Calculated properties

r2SCAN+D4 gives CuAl2O3(OH) (Pmn21) a volume of 8.8 Å³/atom.
r2SCAN meta-GGA predicts that Ca5Pt2Ge2 (Cmce) has a volume of 24.8 Å³/atom.
r2SCAN+rVV10 predicts that Ni3Al2GeSe4 (P63/mmc) has a volume of 19.4 Å³/atom.
r2SCAN meta-GGA predicts that BaIrGe3 (I4mm) has a volume of 21.3 Å³/atom.